## AlGa2NAs2 in Imm2, +0.75% uniaxial strain along [100]
GAM results
wavenumber of the lowest-lying optical phonon at the Brillouin zone centre (negative if imaginary): 78.41 cm^-1

## ScPtNiCu in Pmmm
mBEEF results
E_f: -0.69 eV atom⁻¹

## InAl3AsBi3 in No. 38
BEEF-vdW results
wavenumber of the lowest-lying optical phonon at the Brillouin zone centre (negative if imaginary): 33.31 cm^-1

## Hf2ZrInC in No. 123, on the lattice of Hf2TiInC
DFT (PBEsol) results
DOS within ~0.2 eV of E_F: 0.505 states/eV per atom
isotropically averaged Drude plasma energy: 3.503 eV
unscreened plasma energy in the basal plane: 3.814 eV
c-axis unscreened plasma energy: 2.777 eV
orientation-averaged ρλ product: 16.40 10⁻¹⁶ Ω m²
in-plane ρλ product: 13.86 10⁻¹⁶ Ω m²